Computed values

a calculation of effective masses (r2SCAN on HSE06+D3's structure, without spin-orbit coupling) predicts that Pb2HgO2Cl2 [C2/m] has a smallest principal effective mass of holes of 0.88 m_0, an effective hole mass m_h* along the direction of largest mass of 1.29 m_0, an energy separation between the highest and second-highest valence bands at the VBM k-point of 1.17 eV, a smallest splitting between the lowest and next conduction bands near the conduction band minimum of 0.74 eV and a minimum VB1–VB2 splitting over states near the VBM of 0.82 eV.